Crystal	Symmetry	experimental value	Functional	Remark	Result
La2Si2O7	P21/c, no. 14	-	r2SCAN meta-GGA	-	enthalpy of formation -3.4 eV per atom
InGaO3 II	-	-	HSE06 with spin-orbit coupling where it matters, over all directions	-	electron effective mass 0.24 mₑ
tetragonal Ba4Sb2O(001) grown on tetragonal CdGeAs2(100)	-	-	r2SCAN+rVV10	-	work of separation 0.868 J m⁻²; minimum interfacial distance 2.71 Å; interface dipole (ID) -0.951 eV
WTeSe/PbI2 heterobilayer	-	-	r2SCAN+rVV10	-	binding energy between the layers 11.8 meV Å⁻²; vertical distance between the layers 3.65 Å; interfacial dipole shift 0.0543 eV
tetragonal CsAgO(100) grown on orthorhombic SrCaGe(101), fit 2	-	-	r2SCAN+rVV10	-	work of separation 0.670 J m⁻²; minimum interfacial distance 2.23 Å; interface dipole (ID) -1.61 eV
Au(001)/PbWO4(101) stack	-	-	r2SCAN+rVV10	this method failed a lab check: a work of adhesion's change between two substrates	work of separation 0.530 J m⁻²; min(W_sep, 2γ_metal) 0.533 J m⁻²; Young contact angle θ_Y 128 degrees
hexagonal BeO(0001)B grown on hexagonal MoS2(0001), fit 2	-	-	r2SCAN+rVV10	-	work of separation 0.585 J m⁻²; minimum interfacial distance 2.25 Å; interface dipole (ID) 0.407 eV
GaS/HgI2 heterobilayer	-	-	HSE06 with r2SCAN's spin-orbit shift	-	theoretical bandgap of HgI2 2.56 eV; theoretical bandgap of GaS 3.30 eV
Fm-3m Au(111) on P63/mmc Sc2O2S(0001)	-	-	r2SCAN+rVV10	-	minimum interfacial distance 2.53 Å; interface dipole (ID) 0.842 eV
fcc Ag(100) contact to cubic PbTiO3(100)	-	-	r2SCAN+rVV10 with HSE06 band edges	this method failed a lab check: a barrier's change between two metals on one substrate	Schottky barrier height for electrons 0.253 eV; Schottky barrier height for holes 2.45 eV
Fm-3m Pt(110) on P21/m ZrTe3(10-1), fit 4	-	-	r2SCAN+rVV10	-	work of separation 2.38 J m⁻²; minimum interfacial distance 2.51 Å; contact potential difference Φ(Pt) − Φ(ZrTe3) 0.826 eV
interface of β-(Al0.25Ga0.75)2O3 with β-AlGaO3 (substrate: β-Ga2O3(−201))	-	-	a dielectric-dependent hybrid + spin-orbit coupling	-	conduction band offset (β-AlGaO3 relative to β-(Al0.25Ga0.75)2O3) 0.492 eV; theoretical bandgap of β-(Al0.25Ga0.75)2O3 5.41 eV; theoretical bandgap of β-AlGaO3 6.05 eV
cubic Si(111)/hexagonal MoTe2(0001) junction	-	-	r2SCAN+rVV10 with HSE06 band edges	-	valence band offset (Si relative to MoTe2) -0.0754 eV; conduction band offset (Si relative to MoTe2) -0.168 eV
Al3Ga/a-HfSiO4 interface	-	-	r2SCAN meta-GGA	a learned potential made the glass; this method failed a lab check: effective work function on HfO₂	effective work function of the metal on the dielectric 4.02 eV
Au3Ca/a-SiO2 interface	-	-	r2SCAN meta-GGA	a learned potential made the glass	effective work function of the metal on the dielectric 3.42 eV; work function Φ of the detached electrode 2.84 eV; work of separation with slabs frozen at the interface geometry 1.03 J m⁻²
CaO	-	bulk modulus 112.5 GPa (rock salt, single crystal, 298 K, adiabatic, ultrasonic pulse)	r2SCAN meta-GGA	-	B_0 117 GPa